Calculated properties

reaction Ru(C6H6)(tmm)(g) + 11 O3(g) → Ru(s) + C6H6(g) + 4 CO2(g) + 11 O2(g) + 3 H2O(g), tmm: trimethylenemethane / CCSD(T) with measured sublimation enthalpies / ΔHr at 298 K -42.37 eV
reaction Rh(acac)(CO)2(g) + 3 (CH3)2NNH2(g) → Rh(s) + 3 CH3NCH2(g) + 3 HCN(g) + 4 CO(g) + 13/2 H2(g), acac: acetylacetonate / CCSD(T) with measured sublimation enthalpies / ΔHr at 298 K 6.02 eV
reaction Mo(CH2CHCH2)Cp(CO)2(g) + 8 NH3(g) → Mo(s) + 8 HCN(g) + 2 CO(g) + 13 H2(g) / CCSD(T) with measured sublimation enthalpies / ΔHr at 298 K 13.80 eV
reaction Ir(CH2CHCH2)3(g) + 9/2 N2H4(g) → Ir(s) + 9 HCN(g) + 12 H2(g) / CCSD(T) with measured sublimation enthalpies / ΔHr at 298 K 5.34 eV